Computed values

Calculations on CO2-III (-2.4% uniaxial deformation along [100]) with rev-vdW-DF2 yield a mean electron effective mass of 0.73 electron masses.